First-principles data

| Compound | Symmetry | Case | Method | Remark | E<sub>surf</sub> [J/m2] |
|---|---|---|---|---|---|
| monoclinic BaAgI<sub>3</sub> | C2/m, No. 12 | (001)-oriented surface, film 10.2 angstroms in thickness | optB88-vdW | doubtful: it includes the strain energy of another functional's geometry | 0.30 |
| trigonal BaCu<sub>2</sub>Se<sub>2</sub> | P-3m1, No. 164 | (11-20)-oriented surface, film 8.3 angstroms in thickness | DFT-r2SCAN | - | 0.31 |
| Ta7Mo | R-3m | (11-20) surface, 9.2 Å film | PET-OMat-S (machine-learned potential) | - | 2.28 |
| orthorhombic Ga<sub>2</sub>NP | Pmc2<sub>1</sub>, No. 26 | (110)-oriented surface, film 6.1 angstroms in thickness | HISS | doubtful: it includes the strain energy of another functional's geometry | 0.76 |